Simulation summary

Ga3AlAs4 [P3m1, trigonal] by GFN1-xTB (tight binding) => lowest Γ-point phonon frequency excluding acoustic modes (imaginary reported as negative) 39.82 cm^-1
HfZrTiO6 [P3m1] by MACE-MPA-0 (machine-learned potential) => lowest Γ-point phonon frequency excluding acoustic modes (imaginary reported as negative) -90.34 cm^-1
InAl2As3 [P3m1, trigonal], ε = +2.4% along [0001], all other strain components zero by GFN1-xTB (tight binding) => lowest Γ-point phonon frequency excluding acoustic modes (imaginary reported as negative) 11.49 cm^-1
Ta6AlSiC4 [P-6m2, hexagonal] by MACE-MPA-0 (machine-learned potential) => lowest Γ-point phonon frequency excluding acoustic modes (imaginary reported as negative) 52.53 cm^-1
CaRh2 [Fd-3m], at 10 GPa by PET-OMat-S (machine-learned potential) => lowest Γ-point phonon frequency excluding acoustic modes (imaginary reported as negative) 76.64 cm^-1
K2SeBr3I3 [R3m, rhombohedral] by PET-OMat-S (machine-learned potential) => lowest Γ-point phonon frequency excluding acoustic modes (imaginary reported as negative) -30.59 cm^-1
TaW [Cmmm], -1.5% uniaxial strain along [100] by PET-OMAD-S (machine-learned potential) => lowest Γ-point phonon frequency excluding acoustic modes (imaginary reported as negative) 126.1 cm^-1
GeC [P6_3/mmc, hexagonal] by MACE-MPA-0+D3(BJ) (machine-learned potential) => lowest Γ-point phonon frequency excluding acoustic modes (imaginary reported as negative) -76.40 cm^-1
Li2ReMoO6 [R-3, rhombohedral] by MACE-MPA-0 (machine-learned potential) => lowest Γ-point phonon frequency excluding acoustic modes (imaginary reported as negative) 156.0 cm^-1
WRuIrCo [Pmmm], +0.75% uniaxial strain along [100] by MACE-MPA-0 (machine-learned potential) => lowest Γ-point phonon frequency excluding acoustic modes (imaginary reported as negative) 112.9 cm^-1
InAlN2 [P3m1, trigonal] by revPBE => lowest Γ-point phonon frequency excluding acoustic modes (imaginary reported as negative) 143.7 cm^-1
WVS4, two-dimensional crystal, in-plane strain: +0.8%, biaxial by SevenNet-0 (machine-learned potential) => lowest Γ-point phonon frequency excluding acoustic modes (imaginary reported as negative) 106.9 cm^-1
1T-TaSe2 by PBE+D3(BJ) => lowest Γ-point phonon frequency excluding acoustic modes (imaginary reported as negative) 156.9 cm^-1
CuInF4 [C2/m, monoclinic], (001) in-plane biaxial strain of -1.6% by GGA-PBEsol (remark: doubtful) => lowest Γ-point phonon frequency excluding acoustic modes (imaginary reported as negative) 32.87 cm^-1
CdZnTe2 [R3m] by PET-OMat-S (machine-learned potential) => lowest Γ-point phonon frequency excluding acoustic modes (imaginary reported as negative) 33.10 cm^-1
TiSiC2 [R3m], +0.75% biaxial strain in the (0001) plane by GGA-PBEsol => lowest Γ-point phonon frequency excluding acoustic modes (imaginary reported as negative) 168.9 cm^-1